When H2 adsorbed on (110)-oriented, Al/Co-terminated CoAl after predeposition of 14.3 Al atoms per nm² (cell cross-section 0.91 nm^2) is calculated with rev-vdW-DF2 (remark: an adsorbed state may be short-lived), the net atoms-in-molecules (AIM) charge of the adsorbate is -0.02 e, the work function shift upon adsorption is 0.00 eV and the upper end of the adsorbate's harmonic vibrational spectrum is 4262 cm^-1.
When B on Al's site next to Ca on Al's site in wurtzite AlN in P63mc (charge +1, C1 symmetry) is calculated with PBEsol at r²SCAN's lattice, the smallest bond length r(B–N) at the defect centre is 1.452 Å.
We ran r2SCAN on vacancy-mediated Sn diffusion in VN in P-6m2, #187 (occupying the V lattice site, associated with a missing V atom) (remark: a structure wasn't relaxed in its final electronic state) and found that its tin Bader net charge in the minimum-energy state is 1.76 e, its magnetic moment of Sn in the lowest-energy state is 0 μB, its ΔV_rel (ground state) is 6.2 Å³ and its nearest tin-nitrogen separation in the lowest-energy state is 2.10 Å.
When the reaction Co(Me-amd)2* → Co(CH3NC(CH3)NCH2)(Me-amd)* + H* on Co/Si-terminated CoSi(100) precovered with 10.2 H per nm² (1.56 nm² cell, Me-amd: N,N'-dimethylacetamidinate) is calculated with harmonic transition-state theory on optB88-vdW//rev-vdW-DF2 (remark: the same calculation in rev-vdW-DF2 missed its lab check on clean surfaces' barriers; the barrier may be far too high, as the path may not begin at the reactant's lowest pose; may be too fast, as any rise to the separated fragments isn't counted), the log10 of the forward rate coefficient in s⁻¹ at 200 °C is -8.5, the log10 of the forward rate coefficient in s⁻¹ at 300 °C is -4.8 and the log10 of the forward rate coefficient in s⁻¹ at 400 °C is -2.2.
We ran LDA on r²SCAN+rVV10 geometries on a free-standing (011) slab of polar orthorhombic (Pca21) ZrO2 with 8 cation layers ([001] polar axis, fluorine replacing oxygen 2 for 1, 1 O replaced per 38 Å² on each face, face polarity from the unrelaxed cut) (remark: not checked against measurements; the film left that phase as it relaxed, and what it became depends on the search; the bare film is only metastable) and found that its surface reaction energy for HF on the bare film, per O swapped for 2 F with H2O eliminated (negative if downhill) is -3.083 eV.
We ran B3LYP-D4/C-PCM on the second intermediate in the aqueous cleavage of the Si-N bond of Si(OSiH3)2(NH2)-NHSiH3 (a cluster model of silicon oxynitride) by H3PO4 with H3O⁺ (3 further explicit waters, etchant at 1 mol/L, its parts already together, associative path; at this point: adduct) and found that its d(Si–N) for the bond to the leaving group is 1.981 Å.
When a free-standing (110) film of 4 cation layers cut from rutile (P42/mnm) SnO2 (2×1 cell, with 4 HF taken up on each face per 43 Å² cell) is calculated with r²SCAN+rVV10 (remark: not checked against measurements), the average bond length d_avg in cation layer 1 from the surface (mean of both sides of the slab) is 2.053 Å and the average bond length d_avg in cation layer 2 from the surface (mean of both sides of the slab) is 2.061 Å.
When a C atom (bonded to 3 H and Si; one of 3 alike) of intact adsorbed SiMe3(OMe) on hydroxylated monoclinic HfO2(-111) surface (2.3 terminal OH/nm², 2.3 bridging OH/nm²) (surface coverage 0.76 nm⁻²) is calculated with HSE06 ΔSCF on r²SCAN+rVV10 geometries (remark: not checked against measurements; at best metastable, as a reacted form is lower), the C 1s CLS relative to the C bound to 3 H and Si in gas-phase SiMe3(OMe) is 0.07 eV.
When the N-C pair (N_Si–C_Si) in diamond cubic Si (spin state with total moment 1 μB for defect charge 0 and 0 μB for defect charge -1) is calculated with DD-r²SCAN + one-dimensional multiphonon theory with HSE06 coupling (remark: other routes probably dominate; such values missed their lab check badly, and real capture can be far faster), the direct MPE electron capture cross section at 300 K (initial charge 0) is 3.5e-19 cm².
When an O atom (bonded to 1 Ga and 2 Zn; 3.38 Å from the defect) at an O vacancy holding one H (charge +1; as H on metal; the missing O was bonded to 3 Ga; nearest metals Ga at 1.7 Å, Ga at 2.1 Å, Ga at 3.0 Å, Ga at 3.0 Å and Zn at 3.1 Å) in amorphous Ga-Zn oxide (Ga:Zn = 2:1) is calculated with LAK on r²SCAN geometries (remark: such values missed their lab check; a learned potential made the glass), the ¹⁷O quadrupole coupling constant (C_Q) is 5.08 MHz.
We ran r²SCAN+rVV10 on the band of the rock of CH3 bonded to N (mixed with the antisymmetric N-C stretch of CH3 bonded to N; the 4th highest in wavenumber of 4 such; 4 modes per cell) at the reacting site after the step O-H* + SiMe2(NMe2)2 → O-SiMe(NMe2)2* + CH4 on α-cristobalite SiO2(101) with a single-silanol density of 4.9 nm⁻² (supercell cross-section 1.6 nm²) (remark: the product may have lower forms) and found that its participation of the named motion in the band is 73 %.
When missing oxygen atom in amorphous In-Sn oxide with an In-to-Sn atomic ratio of 1:1 (sample of 12 electron-trapping sites, Fermi energy at the conduction band edge) is calculated with r2SCAN (remark: a learned potential made the glass; not checked against measurements), the sites stable in the +2 charge state, as a share of all sites is 100 %.
When an ordered monolayer of the alcohol C18H38O (R-OH → RO* + H*, R = octadecyl, H* on a surface anion) on clean MgO(100) surface (molecular coverage 3.79 nm⁻², 1 per periodic cell) is calculated with rev-vdW-DF2 (remark: protons moved, so the layer isn't quite the equation's product), the number of gauche dihedrals in the tail chains is 0 per cell, the mean number of adsorbate–substrate bonds is 1 per molecule and the adsorbate–substrate bond distance r(O–Mg) is 2.19 Å.
When the band of the bend of NH bonded to C and two W (mixed with the bend of CH bonded to two C and W; the higher in wavenumber of 2 such; 2 modes per cell) at the reacting site after the step aniline → NHPh* + H* (aniline dissociates at a bond to H) on bare W(110) (1.1 nm² cell) is calculated with r²SCAN+rVV10 (remark: such values missed their lab check in r2SCAN+rVV10; the product may have lower forms), the harmonic wave number of the lowest-energy mode in the band is 1200 cm^-1 and the harmonic frequency ω of the band's highest-frequency mode is 1223 cm^-1.
When Cl on O's site next to Zr on Al's site in α-Al2O3 in R-3c (charge 0, spin 1, about C1 symmetry, nucleus: O with 3 Al at 1.82 to 1.95 Å and 1 Zr at 2.31 Å, 2.31 Å from the atom with the most spin) is calculated with HSE06 (remark: the ground state is unsure; the sign means little, as η is near 1), the ¹⁷O NQCC is 2.76 MHz and the quadrupolar asymmetry parameter η_Q is 0.91.
When the etch step CHF3(g) → CHF2 (on 1 O) + F (on 1 W) (CHF3 breaking its C-F bond) on clean (001) facet of m-WO3 (1.08 nm^2 surface supercell) is calculated with HSE06-D3(BJ)//r²SCAN+rVV10 (remark: not checked against measurements), the adsorption energy E_ads prior to reaction, with negative values for exothermic adsorption is -0.38 eV, the ΔE_rxn (separated reactants → product) is -0.06 eV and the energy of reaction ΔE_r for the same dissociation to the most energetically favorable product found (referenced to separated reactants, bonding not necessarily as written) is -0.16 eV.
When Si on C's site next to interstitial C in C in Fd-3m (charge +1, spin 1/2, about Cs symmetry, nucleus: C with 4 C at 1.51 to 1.55 Å, 2.3 Å from the atom with the most spin, mean of 2 alike) is calculated with PBEsol on HSE06 geometries, the ¹³C Fermi contact term a is 27.4 MHz, the anisotropic ¹³C HFC A_aniso (A∥ = A_iso + 2A_aniso) is 4.36 MHz and the spin-up minus spin-down electron count in the atom's Voronoi cell is 0.033 electrons.
When an In atom (neighbours O at 2.08, 2.08 and 2.20 Å; nearest metal Zn at 3.04 Å; 4.01 Å from the defect) with the most spin in its sphere at an O vacancy holding one H (charge 0; as H on metal; the missing O was bonded to 2 Ga and 1 Zn; nearest metals Zn at 1.8 Å, Ga at 2.0 Å, Ga at 2.8 Å, Ga at 3.7 Å and Ga at 4.0 Å) in InGaZnO4 (amorphous, low density, 5.24 g/cm³) is calculated with LAK on r²SCAN geometries (remark: a learned potential made the glass; this form is never the stable one in HSE06), the l = 0 component of the spin population in the atom's PAW augmentation sphere is 0.207 electrons, the atomic p spin population (PAW sphere) is 0.088 electrons and the net spin of d character in the atom's projector augmented-wave sphere is -0.007 electrons.
When vacancy-mediated Rh diffusion in NbSi2 in P6222, #180 (substitutional on the Si site, paired with a Si vacancy, chemical potentials limited by the elemental phases or spontaneous vacancy formation, competing compounds neglected) is calculated with optB86b-vdW on r²SCAN geometries (remark: the same calculation in r2SCAN missed its lab check; diffusion in real samples may be far faster), the Nb-rich activation energy for diffusion via equilibrium vacancies is 2.08 eV and the Si-rich activation energy for diffusion via equilibrium vacancies is 2.88 eV.
When the reaction O-H* + O-TiCl3* → (O)2TiCl2* + HCl (later ligand exchange; following O-H* + TiCl4 → O-TiCl3* + HCl; the grafted Ti is bonded to one O and two OH of the surface) on hydroxylated (0001) slab of hexagonal La2O3 bearing 10.0 OH per square nanometer of surface (periodic surface cell, 1.20 nm²) is calculated with r²SCAN+rVV10 (remark: not checked against measurements), the reaction energy ΔE_r to the isolated products is 1.53 eV.
We ran HSE06 on Pt on Ga's site in GaAlSb2 in P-4m2 (an ordered alloy) and found that its nearest-neighbour distance d_NN of Pt (neighbour: Sb), charge -2 is 2.58 Å and its magnitude of the Pt displacement from its lattice site for defect charge -2 is 0.07 Å.
We ran harmonic transition-state theory on optB88-vdW//rev-vdW-DF2 on SiH3CH3* → CH3* + SiH3* on tetragonal WSi2(112) (Si-terminated) with 18.5 W/nm² preadsorbed (cell cross-section 1.24 nm^2) (remark: the same calculation in rev-vdW-DF2 missed its lab check on clean surfaces' barriers; an adsorbed state may be short-lived; it may split as it lands; the layer is metastable; only an estimate, as no saddle converged; further bonds break past the saddle) and found that its log10 of the forward rate coefficient in s⁻¹ at 200 °C is 11.4, its log10 of the forward rate coefficient in s⁻¹ at 300 °C is 11.5 and its log10 of the forward rate coefficient in s⁻¹ at 400 °C is 11.6.
When the Si_Ru + H_i defect complex in Ru in P63/mmc, #194 (96-site supercell, pair separation 3.55 Å, 2 common host neighbors, H coordinated by 6 Ru) is calculated with PBEsol on rescaled r²SCAN geometries (remark: not checked against measurements), the pair binding energy (positive when binding is favorable) is 0.013 eV.
We ran HSE06 on an O atom (bonded to 1 O at 1.46 Å, 1 Zn at 2.02 Å and 1 In at 2.17 Å; bonded to the added O; 0.6 Å into the amorphous InGaZn4O7 from the interface) at interstitial O (charge 0; 0.3 Å into the amorphous Al2O3 from the interface) in a stack of amorphous Al2O3 on an amorphous InGaZn4O7 substrate (remark: one small model of the interface) and found that its IAO atomic charge of oxygen in the electronic ground state is -0.55 e.
When an In atom (bonded to 5 O at 2.08 to 2.19 Å) (the lower in coupling of 2 such) in amorphous In-Ga-Zn oxide (In:Ga:Zn = 5:1:6) (defect-free, quenched sample 6) is calculated with HSE06 on r²SCAN geometries (remark: such values missed their lab check, which had only other elements; a learned potential made the glass), the quadrupole coupling constant C_Q of ¹¹⁵In is 45 MHz.
When adsorbed SiH2Cl2 on Si-terminated Mo3Si(110) carrying 8.9 pre-adsorbed Cl per nm² (cell cross-section 1.35 nm^2) is calculated with optB88-vdW//rev-vdW-DF2 (remark: the same calculation in rev-vdW-DF2 missed its lab check on clean surfaces; it may split as it lands), the adsorption energy E_ads (negative = bound) is -0.35 eV.
When Fe incorporated on the Ga sublattice (Fe_Ga) in β-Ga2O3 in C2/m, #12 (octahedrally coordinated Ga site, +1 charge state, spin with 2 unpaired electrons, without carrier scattering, 1e20 cm⁻³ defects) is calculated with r²SCAN + T-matrix and Boltzmann transport (remark: this method missed its lab check on dopants that give free carriers; leaves out scattering by the defect's spin or reorientation; the change in the bonds probably reaches beyond the atoms calculated; the longest shear waves are probably too slow), the average mass-only phonon-defect scattering rate at 1 THz is 0.0031 ns⁻¹.
We ran r²SCAN+rVV10 with HSE06 band edges + a hydrogenic model with r²SCAN's band mass on Te incorporated on the As sublattice (Te_As) in Al4Sb3As in P-43m, #215 (ordered alloy, under the most favorable growth conditions for the defect, Δμ_Te = -0.88 eV and Δμ_As = -1.22 eV relative to the elemental phases) (remark: not checked against measurements) and found that its formation energy at the VBM for charge state 0 is 0.63 eV.
We ran HSE06 on the N-Fe pair (N_i–Fe_Ga) in wurtzite GaN in P63mc, #186 (-1 charge state, S = 3/2, symmetry close to Cs) and found that its total iron spin population is 3.07 electrons, its total gallium spin population is 0.05 electrons and its total nitrogen spin population is -0.12 electrons.
When an O vacancy near the interface of SiO2 on Si0.75Ge0.25(001) strained to Si (5.7 Å into the amorphous SiO2 from interface 1, total charge 0, reaction: Si-Si + HCl → Si-Cl + H-Si) is calculated with r2SCAN (remark: one path at one site in one model; an end point may not be fully relaxed; may include a change elsewhere in the stack; more than one step, with one saddle converged; not checked against measurements), the TS energy referenced to the separated reactants, neutral site and gas-phase HCl is 1.36 eV.
We ran transition-state theory on RPBE//r²SCAN+rVV10 on the etch step (*Ge)2(*GeH)Ge(SH) + HBr(g) → (*Ge)2(*GeH)GeBr + H2S(g) (HBr replacing SH) on (100)-oriented germanium (2×1 surface, 1 SH + 1 H on each dimer, all SH on one side of the dimer row) (at the Ge (initially S 2.27 Å, Ge 2.45/2.46/2.51 Å) where the 2.27 Å bond breaks, 1.28 nm² cell area) (remark: r2SCAN+rVV10 missed its lab check on barriers) and found that its log₁₀[r(1 Torr, 25 °C)/s⁻¹] for reaction from the gas phase (r per free site) is -12.7, its log₁₀[r(1 Torr, 250 °C)/s⁻¹] for reaction from the gas phase (r per free site) is -6.3 and its log₁₀[r(1 Torr, 600 °C)/s⁻¹] for reaction from the gas phase (r per free site) is -2.9.
We ran r2SCAN on an O atom (neighbours Ga at 1.85 Å (which has 4 O), Zn at 1.89 Å (4 O), Zn at 1.98 Å (4 O), Ga at 2.17 Å (5 O); 2.5 Å from the defect) at interstitial H (charge -1; as H on metal; nearest metals Ga at 1.6 Å, Zn at 2.2 Å, Ga at 2.5 Å, Zn at 2.9 Å and Zn at 3.0 Å) in a-GaZnO (Ga:Zn = 1:1) (remark: not checked against measurements; a learned potential made the glass; usually not the lowest form at this charge; without the cell's charged background, about 0.2 eV higher per unit of positive charge; with the core hole its sign may differ) and found that its initial-state O 1s binding energy relative to the average for oxygen in the defect-free film is 0.50 eV and its initial-state O 1s core-level binding energy shift relative to the same atom in the defect-free structure is -0.63 eV.